First-principles data

r2SCAN+D4 run on orthorhombic niobium tetraiodide (NbI4) in Cmc2_1, #36 finished: ΔE_rxn for decomposition yielding solid iodine = 0.35 eV per I atom
rev-vdW-DF2 run on cubic cesium titanium iodide (Cs2TiI6) in Fm-3m, #225 finished: ΔE_rxn for decomposition yielding solid iodine = 0.80 eV per I atom